First-principles data

Ni3PtSn4Sr2 (P-4m2); DFT-r2SCAN; electrons per atom (filled shells, Sn 5p): 3.1; band centre from the Fermi level (filled shells, Sn 5p): -2.89 eV
Au5Pd6S (Immm); DFT-r2SCAN; states at the Fermi level: 0.37 per eV per atom
Y3CSb (Cmcm); DFT-r2SCAN; band centre from the Fermi level (filled shells, Sb 5p): -2.90 eV
LaNiZnAl (R3m); DFT-r2SCAN; shear modulus: 27.3 GPa; Young's modulus: 73.3 GPa; Poisson ratio: 0.34; density: 6.00 g/cm³; hydrostatic bulk modulus: 74.9 GPa; universal anisotropy index: 1.1
CuFe2Ni2 (C2/m); DFT-r2SCAN; electrons per atom (filled shells, Fe 3d): 6.7; band centre from the Fermi level (filled shells, Fe 3d): -3.11 eV; electrons per atom (filled shells, Ni 3d): 8.8; band centre from the Fermi level (filled shells, Ni 3d): -2.29 eV; electrons per atom (filled shells, Cu 3d): 9.7; band centre from the Fermi level (filled shells, Cu 3d): -3.34 eV
Ba2Cl8MnTl (P-1); r2SCAN+U+rVV10; field gradient Vzz (Tl): -19.7 ×10²¹ V/m²; field gradient's asymmetry (Tl): 0.52; field gradient Vzz (Ba): -6.61 ×10²¹ V/m²; field gradient's asymmetry (Ba): 0.84; quadrupole coupling size (Ba): 37.7 MHz; highest NQR line (Ba): 20.9 MHz
As2BaO8Zr (C2/m); DFT-r2SCAN; electron mass (along b): 0.61 m_e; electron mass (along a): 1.1 m_e
BiGaO3 (P21/c); DFT-r2SCAN; elastic constant (C11): 169 GPa; elastic constant (C12): 49.1 GPa; elastic constant (C13): 40.6 GPa; elastic constant (C22): 163 GPa; elastic constant (C23): 18.0 GPa; elastic constant (C33): 52.8 GPa
O2PdRb4 (R-3m); DFT-HSE06; computed band gap: 2.30 eV
FeSc2Y (P4/mmm); DFT-r2SCAN; field gradient Vzz (Fe): 2.67 ×10²¹ V/m²; field gradient's asymmetry (Fe): 0.00
ordered Cu3Ga0.5Al0.5 (Pmm2); DFT-r2SCAN; energy of formation: -0.15 eV per atom
BiGa2In9 (P4/mmm); DFT-r2SCAN; nearest neighbours (In–Ga): 3.17 Å; nearest neighbours (In–In): 3.20 Å; nearest neighbours (In–Bi): 3.38 Å